DFT results

Calculations on a C atom (in C6H14N; bonded to 3 H and C; one of 4 alike) of the adsorbed product of the step SiH3(NiPr2) → SiH3* + NiPr2* on bare TiN(100) (coverage 0.86 per nm²) with r2SCAN on r2SCAN+rVV10 geometries (remark: the product may have lower forms; the hole is probably overscreened in this small cell) yield a Bader charge on C in the core-hole state, including the charge of the hole of -1.10 e and a core-hole-induced increase in the adsorbate's Bader electron count (overestimates CT) of 0.48.
With r2SCAN on r2SCAN+rVV10 geometries, we obtain for a C atom (bonded to 3 H and In; C-In 2.14 Å) of intact adsorbed InMe3 on a-HfO$_{2}$ with F coverage of 6.7 nm⁻² (coverage 0.84 per nm²) (remark: one small patch, and a learned potential made the glass; the surface is metastable, as it has a lower form) a ground-state Bader charge of C of -0.39 e, a Bader charge on C in the core-hole state, including the charge of the hole of -1.22 e and a core-hole-induced increase in the adsorbate's Bader electron count (overestimates CT) of 0.11.
Calculations on a C atom (in CH3AlCl; bonded to 3 H and Al) of reacted AlMe2Cl (split into CH3AlCl2 (with Cl from the slab, on Cl) and CH3 (on Si)) on Si$_{0.5}$Ge$_{0.5}$(100)-2×1 with 1 ML of Cl (one on every dimer atom) (coverage 0.82 per nm²) with r2SCAN on r2SCAN+rVV10 geometries (remark: one random arrangement of the alloy; other products may be lower) yield a ground-state Bader charge of C of -0.71 e, a Bader charge on C in the core-hole state, including the charge of the hole of -1.37 e and a core-hole-induced increase in the adsorbate's Bader electron count (overestimates CT) of 0.13.
With r2SCAN on r2SCAN+rVV10 geometries, we obtain for a C atom (in C12H29N3Ta; bonded to N and 3 C) of reacted Ta(NtBu)(NEt2)3 (split into C12H29N3Ta (on Si) and C4H10N (on Si)) on bare Si(100), with buckled dimers (p(2×2)) (coverage 0.42 per nm²) (remark: other products may be lower) a ground-state Bader charge of C of 0.38 e, a Bader charge on C in the core-hole state, including the charge of the hole of -0.70 e and a core-hole-induced increase in the adsorbate's Bader electron count (overestimates CT) of 0.29.
Calculations on a C atom (in C4O4W; bonded to O and W; one of 3 alike) of the adsorbed product of the step W(CO)5* → W(CO)4* + CO* (earlier: W(CO)6 dissociates at its bond to CO) on bare Co(0001) (coverage 1.19 per nm²) with r2SCAN on r2SCAN+rVV10 geometries (remark: the product may have lower forms) yield a ground-state Bader charge of C of 0.90 e, a Bader charge on C in the core-hole state, including the charge of the hole of 0.25 e, a core-hole-induced increase in the adsorbate's Bader electron count (overestimates CT) of 0.92 and a range of initial-state C 1s core-level shifts among like atoms (max − min) of 0.14 eV.
With r2SCAN on r2SCAN+rVV10 geometries, we obtain for a C atom (bonded to 2 H, N and C; C-N 1.50 Å, C-C 1.52 Å; one of 2 alike) of intact adsorbed SiH2(NEt2)2 on a-InGaZnO$_{4}$ with OH coverage of 6.9 nm⁻² (coverage 0.43 per nm²) (remark: one small patch, and a learned potential made the glass; the surface is metastable, as it has a lower form; at best metastable, as a reacted form is lower; a bond of the surface opens) a ground-state Bader charge of C of 0.33 e, a Bader charge on C in the core-hole state, including the charge of the hole of -0.75 e, a core-hole-induced increase in the adsorbate's Bader electron count (overestimates CT) of 0.14 and a range of initial-state C 1s core-level shifts among like atoms (max − min) of 0.28 eV.
Calculations on a C atom (in C3H9Si; bonded to 3 H and Si; one of 3 alike) of reacted SiMe3(OMe) (split into C3H9Si (on N) and CH3O (on Ta)) on distorted form of the adsorbate-free c-TaN(100) surface (coverage 0.65 per nm²) with r2SCAN on r2SCAN+rVV10 geometries (remark: the thin slab distorts; the surface is metastable, as it has a lower form; other products may be lower) yield a ground-state Bader charge of C of -0.73 e, a Bader charge on C in the core-hole state, including the charge of the hole of -1.44 e, a core-hole-induced increase in the adsorbate's Bader electron count (overestimates CT) of 0.42 and a range of initial-state C 1s core-level shifts among like atoms (max − min) of 0.23 eV.
Calculations on a C atom (bonded to O and 2 C, and to O of the surface) of intact adsorbed acetylacetone (enol) on clean hexagonal La$_{2}$O$_{3}$(0001) (coverage 0.83 per nm²) with r2SCAN on r2SCAN+rVV10 geometries (remark: at best metastable, as a reacted form is lower) yield a ground-state Bader charge of C of 1.01 e.
With r2SCAN on r2SCAN+rVV10 geometries, we obtain for a surface C atom (bonded to 3 C, and to Cl of the adsorbate; 0.1 Å above the adsorbate-free surface's top heavy atom) beside intact adsorbed MoO2Cl2 on bare diamond(100), with symmetric dimers (2×1) (coverage 0.99 per nm²) (remark: partly dissociated, with a bond stretched by over 18%) a ground-state Bader charge of C of 0.04 e and a Bader charge on C in the core-hole state, including the charge of the hole of -0.78 e.
Calculations on a C atom (bonded to 2 H, N and C; 2.9 Å above the adsorbate-free surface's top heavy atom; one of 4 alike) of intact adsorbed Ta(NtBu)(NEt2)3 on clean α-Al$_{2}$O$_{3}$(0001) (coverage 0.73 per nm²) with r2SCAN on r2SCAN+rVV10 geometries (remark: partly dissociated, with a bond stretched by over 18%) yield a ground-state Bader charge of C of 0.36 e, a Bader charge on C in the core-hole state, including the charge of the hole of -0.76 e, a core-hole-induced increase in the adsorbate's Bader electron count (overestimates CT) of 0.11 and a range of initial-state C 1s core-level shifts among like atoms (max − min) of 0.08 eV.
Calculations on a C atom (in C3H7O; bonded to H, O and 2 C) of the adsorbed product of the step Ti(OiPr)4 → Ti(OiPr)3* + OiPr* on clean wurtzite ZnO(10$\bar{1}$0) (coverage 0.75 per nm²) with r2SCAN on r2SCAN+rVV10 geometries (remark: the product may have lower forms) yield a ground-state Bader charge of C of 0.52 e, a Bader charge on C in the core-hole state, including the charge of the hole of -0.59 e and a core-hole-induced increase in the adsorbate's Bader electron count (overestimates CT) of 0.19.
With r2SCAN on r2SCAN+rVV10 geometries, we obtain for a C atom (bonded to O and Co, and to Cu of the surface; one of 4 alike) of intact adsorbed dicobalt hexacarbonyl tert-butylacetylene on Cu(111) (clean surface) (coverage 0.67 per nm²) (remark: partly dissociated, with a bond stretched by over 18%) a ground-state Bader charge of C of 0.84 e, a Bader charge on C in the core-hole state, including the charge of the hole of 0.18 e, a core-hole-induced increase in the adsorbate's Bader electron count (overestimates CT) of 0.93 and a range of initial-state C 1s core-level shifts among like atoms (max − min) of 0.17 eV.
Calculations on a C atom (in a molecule with no bond to the surface; bonded to 3 H and N; one of 6 alike) of intact adsorbed HfCp(NMe2)3 on bare MgO(100) (coverage 0.71 per nm²) with r2SCAN on r2SCAN+rVV10 geometries yield a ground-state Bader charge of C of 0.37 e, a Bader charge on C in the core-hole state, including the charge of the hole of -0.78 e, a core-hole-induced increase in the adsorbate's Bader electron count (overestimates CT) of 0.11 and a range of initial-state C 1s core-level shifts among like atoms (max − min) of 0.27 eV.
Calculations on a C atom (bonded to 2 H, C and S) of intact adsorbed BuSH on clean NiSi(010) surface (indexed in Pnma with b as the shortest axis) (coverage 0.89 per nm²) with r2SCAN on r2SCAN+rVV10 geometries (remark: the thin slab distorts; the surface is metastable, as it has a lower form; at best metastable, as a reacted form is lower) yield a ground-state Bader charge of C of -0.10 e, a Bader charge on C in the core-hole state, including the charge of the hole of -1.06 e and a core-hole-induced increase in the adsorbate's Bader electron count (overestimates CT) of 0.51.
Calculations on a C atom (in C9H17N2O3Ti; bonded to H and 2 C; C-C 1.34 to 1.49 Å) of the adsorbed product of the step O-Ti(C5H5)(NMe2)2* + O3 → O-Ti(NMe2)2(C5H5O3)* (earlier: TiCp(NMe2)3 binds at O-H and loses NMe2 as HNMe2) on α-cristobalite SiO$_{2}$(101) surface with 4.9 single silanol groups per nm² (coverage 0.61 per nm²) with r2SCAN on r2SCAN+rVV10 geometries (remark: the product may have lower forms) yield a ground-state Bader charge of C of -0.09 e, a Bader charge on C in the core-hole state, including the charge of the hole of -1.22 e and a core-hole-induced increase in the adsorbate's Bader electron count (overestimates CT) of 0.10.
With r2SCAN on r2SCAN+rVV10 geometries, we obtain for a surface C atom (bonded to 3 Si, and to Si of the adsorbate; 0.1 Å above the adsorbate-free surface's top heavy atom) beside reacted SiMe3Cl (split into C2H6ClSi (on C and Si) and CH3 (on Si)) on bare 4H-SiC(11$\bar{2}$0) (coverage 0.93 per nm²) (remark: other products may be lower) a ground-state Bader charge of C of -2.72 e and a Bader charge on C in the core-hole state, including the charge of the hole of -2.37 e.
With r2SCAN on r2SCAN+rVV10 geometries, we obtain for a C atom (bonded to H and 2 C, and to 2 Mo of the surface; C-C 1.48 to 1.52 Å, C-surface Mo 2.24 to 2.61 Å) of intact adsorbed CoCp2 on bare Mo(110) (coverage 0.89 per nm²) (remark: partly dissociated, with a bond stretched by over 18%) a ground-state Bader charge of C of -0.35 e, a Bader charge on C in the core-hole state, including the charge of the hole of -1.19 e and a core-hole-induced increase in the adsorbate's Bader electron count (overestimates CT) of 0.86.
Calculations on a C atom (bonded to 2 H, C and P) of intact adsorbed BuPO3H2 on hydroxylated anatase TiO2(001), with 4.7 terminal OH per nm² (coverage 0.78 per nm²) with r2SCAN on r2SCAN+rVV10 geometries (remark: the real surface's full reconstruction is left out) yield a ground-state Bader charge of C of -0.66 e, a Bader charge on C in the core-hole state, including the charge of the hole of -1.41 e and a core-hole-induced increase in the adsorbate's Bader electron count (overestimates CT) of 0.14.
With r2SCAN on r2SCAN+rVV10 geometries, we obtain for a C atom (bonded to H, C and N; C-C 1.36 Å, C-N 1.38 Å) of intact adsorbed pyrrole on bare Ge(100) in the p(2×2) buckled-dimer reconstruction (coverage 0.78 per nm²) a ground-state Bader charge of C of 0.25 e.
With r2SCAN on r2SCAN+rVV10 geometries, we obtain for a C atom (bonded to H and 2 C; one of 5 alike) of intact adsorbed aniline on bare In$_{0.5}$Ga$_{0.5}$As (110) substrate (coverage 0.69 per nm²) (remark: the alloy is an ordered stand-in) a ground-state Bader charge of C of -0.12 e, a Bader charge on C in the core-hole state, including the charge of the hole of -1.29 e, a core-hole-induced increase in the adsorbate's Bader electron count (overestimates CT) of 0.23 and a range of initial-state C 1s core-level shifts among like atoms (max − min) of 0.23 eV.